DFT results

DD-RSH-CAM run on CsICl6 in R-3, #148, (0001) biaxial strain, ε = -4.5% finished: computed smallest direct gap = 4.381 eV, median energy of the optical transitions = 6.863 eV
WC run on SrRuFeP2 in I-4m2, #119 finished: formation energy = -0.89 eV/atom
hybrid DFT (HSE06) run on Na2ScPSe2S2 in P2/m finished: computed band gap = 1.31 eV
hybrid DFT (HSE06) run on Ag2AuGaF6 in C2/m, #12 finished: mean electron effective mass = 0.82 m_e